Simulation summary

VIrRh2 in P4/mmm, No. 123, neutral interstitial carbon, 32-atom simulation cell / rev-vdW-DF2 / average DOS within approximately ±0.4 eV of the Fermi level: 0.725 states/eV per atom